{"formula": "YLuSi2O7", "sg": "No. 5", "xc": "LAK", "hole eff. mass (directional harmonic avg.) [m_0]": 2.598}
{"formula": "WSe2", "case": "sheet", "xc": "GFN1-xTB (tight binding)", "hole eff. mass (directional harmonic avg.) [m_0]": 0.809, "mean 2D Young's modulus [N/m]": 106.7}
{"formula": "YGaAl2N4", "sg": "P-42m", "case": "on the lattice of InGaAl2N4", "xc": "DFT (PBEsol)", "hole eff. mass (directional harmonic avg.) [m_0]": 1.808}
{"formula": "CsKTeCl6", "sg": "No. 216", "case": "+2% strain along [110], no Poisson relaxation", "xc": "DFT (PBE)", "remark": "doubtful", "hole eff. mass (directional harmonic avg.) [m_0]": 2.520}